First-principles data

Calculations on a Cl atom (bonded to Cl, and to Hf of the surface) of intact adsorbed Cl2 on F-terminated monoclinic HfO₂(001) (7.6 bridging F/nm²) (adsorption density 0.95 nm⁻²) with r²SCAN on r²SCAN+rVV10 geometries (remark: one of several forms of this termination; the surface is metastable, as it has a lower form) yield a ground-state QTAIM charge of Cl of -0.01 e.